Simulation summary

Compound; Symmetry; Functional; Strongest infrared line [cm-1]; Strongest infrared line's intensity [km/mol]; Total infrared intensity [km/mol]; Highest polar longitudinal frequency [cm-1]
Ba₂SrIn₂O₆; I4/mmm; r2SCAN; 245; 1872; 7107; 635
InGa₇O₁₂; P1̄; r2SCAN; 566; 2537; 12736; 786
Ca₂MgP₂; Cmc2₁; r2SCAN; 225; 591; 2843; 407
Ba₂Mg₂MnF₁₀; C2/m; r²SCAN+U and HSE06; 502; 300; 3675; 570
Ba₂MnSe₂F₂; P4̄m2; r²SCAN and HSE06; 205; 490; 1778; 355
neodymium hydride oxide; P4/nmm; r2SCAN; 769; 1825; 5046; 1126
Li2PdF6; P42/mnm; r2SCAN; 564; 610; 2600; 654
PbGaO(BO₃); Pnma; r2SCAN; 1235; 1858; 6104; 1341